Simulation summary

At the DFT (r2SCAN) level, a Ga atom (bonded to 6 O; 2.92 Å from the defect) at interstitial H (charge -1; as H on metal; nearest metals Ga at 1.6 Å, Ga at 1.9 Å, Ga at 2.6 Å, Ga at 2.9 Å and Ga at 3.0 Å) in amorphous indium gallium oxide with an atomic In:Ga ratio of 1:5 (remark: not checked against measurements; a learned potential made the glass; usually not the lowest form at this charge; without the cell's charged background, about 0.2 eV higher per unit of positive charge; with the core hole its sign may differ) shows an initial-state Ga 1s core-level binding energy shift relative to the Ga average in the defect-free film of -0.70 eV and a ΔE_B(Ga 1s, initial state) with respect to the same site in the defect-free cell of -0.02 eV.

According to DFT (r2SCAN), a Ga atom (bonded to 4 O; to 5 O without the defect; 3.90 Å from the defect) at interstitial H (charge -1; as a hydroxyl; nearest metals Zn at 2.2 Å, Ga at 2.6 Å, Ga at 2.7 Å, Ga at 2.8 Å and Ga at 2.9 Å) in amorphous Ga-Zn oxide (Ga:Zn = 5:1) (remark: not checked against measurements; a learned potential made the glass; metals trap two of the electrons; includes a lasting rearrangement of the glass; without the cell's charged background, about 0.2 eV higher per unit of positive charge; with the core hole its sign may differ) has an initial-state Ga 1s core-level binding energy shift relative to the Ga average in the defect-free film of -0.44 eV and a ΔE_B(Ga 1s, initial state) with respect to the same site in the defect-free cell of -0.39 eV.

According to DFT (r2SCAN), a Ga atom (bonded to 5 O; 3.67 Å from the defect) at an O vacancy holding one H (charge -1; as H on metal; the missing O was bonded to 3 Ga; nearest metals Ga at 1.5 Å, Ga at 1.7 Å, Ga at 2.1 Å, Zn at 3.6 Å and Ga at 3.6 Å) in amorphous gallium zinc oxide with an atomic Ga:Zn ratio of 2:1 (remark: not checked against measurements; a learned potential made the glass; metals trap two of the electrons; without the cell's charged background, about 0.2 eV higher per unit of positive charge; with the core hole its sign may differ) has an initial-state Ga 1s core-level binding energy shift relative to the Ga average in the defect-free film of -0.47 eV and a ΔE_B(Ga 1s, initial state) with respect to the same site in the defect-free cell of -0.09 eV.

At the DFT (r2SCAN) level, a Ga atom (bonded to 4 O; 3.58 Å from the defect) (the lower in shift of 2 such) at an O vacancy (charge +2; the missing O was bonded to 2 Ga and 2 Zn; nearest metals Ga at 2.0 Å, Zn at 2.4 Å, Ga at 2.8 Å, Zn at 2.9 Å and Zn at 3.3 Å) in amorphous 1:4:1 indium-gallium-zinc oxide (remark: not checked against measurements; a learned potential made the glass; without the cell's charged background, about 0.2 eV higher per unit of positive charge; with the core hole its sign may differ) shows an initial-state Ga 1s core-level binding energy shift relative to the Ga average in the defect-free film of -0.23 eV and a ΔE_B(Ga 1s, initial state) with respect to the same site in the defect-free cell of -0.03 eV.

According to DFT (r2SCAN), a Ga atom (with a share of the trapped electrons; neighbours O at 1.88, 1.90 and 1.94 Å; nearest metal Ga at 2.37 Å; 1.02 Å from the defect) at an O vacancy with one H 3.0 Å away (charge -1; as H on metal; the missing O was bonded to 3 Ga; the metals nearest to the vacant site are Ga at 1.0 Å, Ga at 1.8 Å, Ga at 2.5 Å, Ga at 3.0 Å and Ga at 3.2 Å) in amorphous Ga2O3 (remark: not checked against measurements; a learned potential made the glass; metals trap two of the electrons; includes a lasting rearrangement of the glass; without the cell's charged background, about 0.2 eV higher per unit of positive charge; with the core hole its sign may differ) has an initial-state Ga 1s core-level binding energy shift relative to the Ga average in the defect-free film of -0.07 eV and a ΔE_B(Ga 1s, initial state) with respect to the same site in the defect-free cell of -0.21 eV.

According to DFT (r2SCAN), a Ga atom (bonded to 4 O; 3.49 Å from the defect) at interstitial H (charge -1; as H on metal; nearest metals Zn at 1.8 Å, In at 1.8 Å, In at 2.7 Å, Zn at 3.3 Å and Zn at 3.3 Å) in amorphous 3:2:1 indium-gallium-zinc oxide (remark: not checked against measurements; a learned potential made the glass; usually not the lowest form at this charge; without the cell's charged background, about 0.2 eV higher per unit of positive charge; with the core hole its sign may differ) has an initial-state Ga 1s core-level binding energy shift relative to the Ga average in the defect-free film of 0.00 eV and a ΔE_B(Ga 1s, initial state) with respect to the same site in the defect-free cell of -0.05 eV.

At the DFT (r2SCAN) level, a Ga atom (bonded to 4 O; 3.09 Å from the defect) at interstitial H (charge +1; as a hydroxyl; nearest metals In at 2.5 Å, In at 2.7 Å, In at 2.7 Å, In at 2.8 Å and In at 2.9 Å) in amorphous indium gallium oxide with an atomic In:Ga ratio of 2:1 (remark: not checked against measurements; a learned potential made the glass; without the cell's charged background, about 0.2 eV higher per unit of positive charge; with the core hole its sign may differ) shows an initial-state Ga 1s core-level binding energy shift relative to the Ga average in the defect-free film of -0.09 eV and a ΔE_B(Ga 1s, initial state) with respect to the same site in the defect-free cell of 0.10 eV.

At the DFT (r2SCAN) level, a Ga atom (bonded to 5 O; to 6 O without the defect; 2.33 Å from the defect) at an O vacancy holding two H (charge +2; as one H on metal and a hydroxyl; the missing O was bonded to 3 Ga; nearest metals Ga at 2.0 Å, Ga at 2.1 Å, Ga at 2.3 Å, Ga at 2.8 Å and Ga at 3.1 Å) in amorphous indium gallium oxide with an atomic In:Ga ratio of 1:2 (remark: not checked against measurements; a learned potential made the glass; without the cell's charged background, about 0.2 eV higher per unit of positive charge; with the core hole its sign may differ) shows an initial-state Ga 1s core-level binding energy shift relative to the Ga average in the defect-free film of 0.21 eV and a ΔE_B(Ga 1s, initial state) with respect to the same site in the defect-free cell of 0.15 eV.